The O PKA in MgO (#225) (struck atom bonded to 6 Mg, 184 atoms per cell, 0 K, momentum transfer along [0.2 -0.44 1], 26° off the direction to a bonded atom, Mg lying 4.6 Å downrange at a lateral offset of 0.8 Å) was studied in r2SCAN molecular dynamics, where its peak kinetic energy of any non-PKA atom (11.9 eV recoil) equals 3.3 eV, its peak kinetic energy of any non-PKA atom (17.2 eV recoil) equals 4.9 eV, its peak kinetic energy of any non-PKA atom (20.6 eV recoil) equals 5.9 eV, its peak kinetic energy of any non-PKA atom (24.8 eV recoil) equals 7.0 eV, its peak kinetic energy of any non-PKA atom (29.7 eV recoil) equals 8.2 eV and its peak kinetic energy of any non-PKA atom (35.7 eV recoil) equals 9.4 eV.
A recoiling O atom in Al2O3 (corundum structure, bonded to 4 Al, 190-atom cell at 0 K, kicked about 3° off [10-10], 39° from pointing at a bonded neighbour, on a line that passes 0.2 Å from the O atom 2.9 Å ahead) was studied in r2SCAN molecular dynamics, where its peak kinetic energy of any non-PKA atom (35.7 eV recoil) equals 5.2 eV, its peak kinetic energy of any non-PKA atom (42.8 eV recoil) equals 8.6 eV, its peak kinetic energy of any non-PKA atom (51.4 eV recoil) equals 13.2 eV, its peak kinetic energy of any non-PKA atom (56.3 eV recoil) equals 16.1 eV and its peak kinetic energy of any non-PKA atom (61.6 eV recoil) equals 19.4 eV.
Within r2SCAN molecular dynamics, the Si PKA in Si (#227) (struck atom bonded to 4 Si, 144 atoms per cell, 0 K, momentum transfer along [-0.17 -0.23 1], 39° off the direction to a bonded atom, Si lying 1.8 Å downrange at a lateral offset of 1.5 Å) is found to have a peak kinetic energy of any non-PKA atom (6.91 eV recoil) of 1.9 eV, a peak kinetic energy of any non-PKA atom (9.95 eV recoil) of 2.3 eV, a peak kinetic energy of any non-PKA atom (11.9 eV recoil) of 2.5 eV, a peak kinetic energy of any non-PKA atom (14.3 eV recoil) of 2.8 eV, a peak kinetic energy of any non-PKA atom (17.2 eV recoil) of 3.1 eV and a peak kinetic energy of any non-PKA atom (18.8 eV recoil) of 3.3 eV.
The Si PKA in ordered Si<sub>0.5</sub>Ge<sub>0.5</sub> (#216) (4-fold coordinated by Ge, 144 atoms in the cell, 0 K, knock-on direction ≈3° from [100] and 53° from an outward bond vector, Ge atom 4.2 Å ahead and 1.8 Å off that line) was studied in r2SCAN molecular dynamics, where its peak kinetic energy of any non-PKA atom (20.6 eV recoil) equals 5.7 eV.
The O PKA in Si<sub>2</sub>N<sub>2</sub>O (sinoite structure, c < b < a, PKA bonded to 2 Si, 200-atom supercell, 0 K, recoil along [0.34 -0.12 -1], 70° from the direction to a bonded neighbor, impact parameter 0.9 Å with the N atom 3.4 Å ahead) was studied in r2SCAN molecular dynamics, where its peak kinetic energy of any non-PKA atom (9.95 eV recoil) equals 1.0 eV, its peak kinetic energy of any non-PKA atom (10.9 eV recoil) equals 0.4 eV and its peak kinetic energy of any non-PKA atom (11.9 eV recoil) equals 0.5 eV.
The Si PKA in Si<sub>3</sub>N<sub>4</sub> (β-Si<sub>3</sub>N<sub>4</sub> lattice, 182 atoms, T = 0 K, primary knock-on atom with 4 bonds to N, launched along [-0.11 -0.13 0.24 1] at 23° to the vector to a bonded neighbour, aimed to miss the N atom 1.6 Å ahead by 0.7 Å) was studied in r2SCAN molecular dynamics, where its peak kinetic energy of any non-PKA atom (42.8 eV recoil) equals 16.4 eV, its peak kinetic energy of any non-PKA atom (51.4 eV recoil) equals 19.5 eV, its peak kinetic energy of any non-PKA atom (56.3 eV recoil) equals 21.3 eV and its peak kinetic energy of any non-PKA atom (61.6 eV recoil) equals 23.1 eV.
Within r2SCAN molecular dynamics, a recoiling C atom in C (Fd-3m) (bonded to 4 C, 184-atom cell at 0 K, kicked along [-1 -0.48 0.9], 16° from pointing at a bonded neighbour, on a line that passes 0.4 Å from the C atom 1.5 Å ahead) is found to have a peak kinetic energy of any non-PKA atom (51.4 eV recoil) of 24.3 eV, a peak kinetic energy of any non-PKA atom (56.3 eV recoil) of 26.8 eV and a peak kinetic energy of any non-PKA atom (61.6 eV recoil) of 29.3 eV.
The O PKA in HfO<sub>2</sub> (monoclinic baddeleyite structure, axes a < b < c, β = 99°, bonded to 3 Hf, 192-atom cell at 0 K, kicked about 3° off the line of one of its bonds, towards that neighbour, 3° from pointing at a bonded neighbour, 68° from the c axis, on a line that passes 0.1 Å from the Hf atom 2.0 Å ahead) was studied in r2SCAN molecular dynamics, where its peak kinetic energy of any non-PKA atom (11.9 eV recoil) equals 2.4 eV, its peak kinetic energy of any non-PKA atom (20.6 eV recoil) equals 4.8 eV and its peak kinetic energy of any non-PKA atom (29.7 eV recoil) equals 7.3 eV.
Within r2SCAN molecular dynamics, the Ge PKA in Ge (#227) (struck atom bonded to 4 Ge, 144 atoms per cell, 0 K, momentum transfer along [0.69 1 -0.38], 54° off the direction to a bonded atom, Ge lying 4.5 Å downrange at a lateral offset of 1.3 Å) is found to have a peak kinetic energy of any non-PKA atom (6.91 eV recoil) of 2.1 eV, a peak kinetic energy of any non-PKA atom (8.29 eV recoil) of 2.3 eV, a peak kinetic energy of any non-PKA atom (9.95 eV recoil) of 2.3 eV, a peak kinetic energy of any non-PKA atom (11.9 eV recoil) of 1.1 eV, a peak kinetic energy of any non-PKA atom (14.3 eV recoil) of 1.5 eV and a peak kinetic energy of any non-PKA atom (17.2 eV recoil) of 1.3 eV.
Within r2SCAN molecular dynamics, the Si PKA in SiO<sub>2</sub> (α-quartz phase, primary knock-on atom with 4 bonds to O, 180 atoms, T = 0 K, initial velocity along [0.5 0.5 -1 -0.51] at 36° to one of its bond vectors, aimed 0.7 Å off the O atom 3.4 Å ahead) is found to have a peak kinetic energy of any non-PKA atom (11.9 eV recoil) of 2.9 eV, a peak kinetic energy of any non-PKA atom (17.2 eV recoil) of 4.3 eV, a peak kinetic energy of any non-PKA atom (20.6 eV recoil) of 5.2 eV, a peak kinetic energy of any non-PKA atom (24.8 eV recoil) of 6.1 eV, a peak kinetic energy of any non-PKA atom (29.7 eV recoil) of 7.3 eV and a peak kinetic energy of any non-PKA atom (35.7 eV recoil) of 8.5 eV.
Within r2SCAN molecular dynamics, the Al PKA in AlN (#186) (wurtzite structure, bonded to 4 N, 192-atom cell at 0 K, kicked along [-0.7 1 -0.3 0.12], 50° from pointing at a bonded neighbour, on a line that passes 0.8 Å from the Al atom 3.0 Å ahead) is found to have a peak kinetic energy of any non-PKA atom (11.9 eV recoil) of 3.0 eV, a peak kinetic energy of any non-PKA atom (14.3 eV recoil) of 3.3 eV, a peak kinetic energy of any non-PKA atom (17.2 eV recoil) of 3.6 eV, a peak kinetic energy of any non-PKA atom (20.6 eV recoil) of 3.9 eV, a peak kinetic energy of any non-PKA atom (24.8 eV recoil) of 4.0 eV and a peak kinetic energy of any non-PKA atom (29.7 eV recoil) of 4.3 eV.
Within r2SCAN molecular dynamics, the As PKA in GaAs (#216) (T = 0 K, N = 144 atoms, CN = 4 (Ga), PKA direction [-0.08 -1 -0.75], 33° off the PKA→Ga bond vector, impact parameter b = 0.6 Å to As 4.0 Å ahead) is found to have a peak kinetic energy of any non-PKA atom (22.6 eV recoil) of 5.6 eV and a peak kinetic energy of any non-PKA atom (24.8 eV recoil) of 6.0 eV.
Within r2SCAN molecular dynamics, a recoiling C atom in SiC (F-43m) (bonded to 4 Si, 184-atom cell at 0 K, kicked along [0.32 -0.48 1], 26° from pointing at a bonded neighbour, on a line that passes 0.8 Å from the Si atom 1.7 Å ahead) is found to have a peak kinetic energy of any non-PKA atom (39.1 eV recoil) of 9.8 eV and a peak kinetic energy of any non-PKA atom (42.8 eV recoil) of 10.5 eV.